[r²SCAN] hcp Ru(10-10) with one adsorbed Ru atom per cell, cut with its top layer 0.78 Å above the next, 92 Å² surface cell (remark: not checked against measurements): k∥-conserving fraction of electron reflection = 0.69, interband reflection fraction for electrons = 0.55
[GGA-PBEsol] CuNiSb2 in P-3m1, No. 164, r2SCAN structure: Sharvin conductance per unit area through the (0001) plane = 0.574 ×10¹⁵ S/m², Sharvin conductance per unit area through the (10-10) plane = 0.712 ×10¹⁵ S/m², Sharvin conductance per unit area through the (11-20) plane = 0.726 ×10¹⁵ S/m², Sharvin conductance per unit area through the (10-11) plane = 0.654 ×10¹⁵ S/m²
[ωB97M-V//ωB97X-D3(BJ)] the gas-phase dissociation OsO2⁻ → OsO⁻ + O (remark: not checked against measurements): energy change on dissociation at 0 K = 7.18 eV
[PBEsol on HSE06 geometries] amorphous Al2O3 on amorphous InGaZn4O7, model's only O atom bonded to two In, one Al and one Zn in the amorphous InGaZn4O7 in a stack (remark: atoms' shifts narrowly missed their lab check; one small model of the interface): initial-state O 1s binding energy minus the mean value inside amorphous InGaZn4O7 = -0.31 eV
[r2SCAN molecular dynamics] silicon nitride (Si3N4), lattice N atom given an initial recoil energy, β-Si3N4 structure, off the threefold axes, bonded to 3 Si, 182-atom cell at 0 K, kicked along [0.21 -0.78 0.57 1], 27° from pointing at a bonded neighbour, on a line that passes 0.8 Å from the Si atom 1.5 Å ahead: maximum PKA displacement at a recoil energy of 11.9 eV = 1.03 Å, maximum PKA displacement at a recoil energy of 14.3 eV = 1.25 Å, maximum PKA displacement at a recoil energy of 17.2 eV = 1.68 Å, maximum PKA displacement at a recoil energy of 20.6 eV = 2.46 Å, maximum PKA displacement at a recoil energy of 22.6 eV = 2.68 Å, maximum PKA displacement at a recoil energy of 24.8 eV = 3.04 Å
[r2SCAN with a full core hole] amorphous oxide with a metal composition of In:Ga:Zn = 2:1:1, O atom (neighbours Ga at 1.84 Å (which has 3 O), In at 2.13 Å (6 O), In at 2.15 Å (6 O); 3.07 Å from the defect) at an O vacancy (charge 0; the missing O was bonded to 1 In, 1 Ga and 1 Zn; nearest metals Zn at 1.5 Å, Ga at 1.7 Å, In at 2.1 Å, Ga at 2.9 Å and Zn at 3.5 Å), 1 eV broadening, energy scale calibrated to ZnO's measured peak (remark: not checked against measurements; a learned potential made the glass): maximum cross-section σ_max of the 1st of 4 O K-edge absorption peaks = 0.98 Mb, oxygen K-edge photoabsorption cross section at peak 2 of 4 = 0.70 Mb, absolute height of the 3rd of 4 oxygen K-edge absorption peaks = 0.79 Mb, O K-edge NEXAFS peak height (absolute cross section, 4th of 4 peaks) = 0.46 Mb
[binary-encounter-Bethe (BEB) theory on Hartree-Fock orbitals with an ωB97M-V threshold] gaseous Hf(NMe2)(OH)3, name: (dimethylamido)trihydroxohafnium (remark: not checked against measurements; Hartree-Fock's electronic state may differ from DFT's): ⟨σ_ion v⟩ for Maxwellian electrons at kT_e = 2 eV = 5e-16 m³/s, ⟨σ_ion v⟩ for Maxwellian electrons at kT_e = 3 eV = 3.3e-15 m³/s, ⟨σ_ion v⟩ for Maxwellian electrons at kT_e = 5 eV = 2e-14 m³/s, ⟨σ_ion v⟩ for Maxwellian electrons at kT_e = 10 eV = 1.1e-13 m³/s
[ωB97X-D3(BJ)] SiH(CH3)3 + CH3OH → Si(CH3)3(OCH3) + H2 TS (protolysis, gas phase), singlet path: modulus of the imaginary frequency ω‡ = 895 cm⁻¹, Si–H distance for the extra bond between the two reactants = 1.99 Å, MBO of the extra Si–H bond between the two reactants = 0.16, overall charge on the first reactant's atoms by Hirshfeld (stockholder) partitioning = -0.11 e
[r²SCAN] wurtzite-structure AlN with 8.33% of its cation sites occupied by Sb, stress-free, one quasi-random Al44Sb4N48 cell: stiffened longitudinal acoustic velocity along c = 9.74 km s⁻¹
[r2SCAN+rVV10] zincblende AlN with 8.33% La cation substitution, stress-free, one quasi-random Al44La4N48 cell (remark: not checked against measurements): energy relative to the wurtzite phase = 43.4 meV per formula unit
[ωB97M-V//ωB97X-D3(BJ)] gas-phase dissociation HfCl4(NMe3)⁺ (in loosely held pieces) → HfCl4⁺ + NMe3 (remark: not checked against measurements): energy change on dissociation at 0 K = 3.99 eV
[ωB97M-V/SMD//B3LYP-D4] reaction SiH2(OH)-SiH2OH + F⁻ (Si-Si cleavage, aqueous, Si cluster model), 3 further explicit waters, etchant at 1 mol/L, an alternative to the lowest path found, associative path (remark: this method missed its lab check): effective activation Gibbs energy at 25 °C (maximum rise above the lowest preceding minimum, reactants included) = 66.1 kJ/mol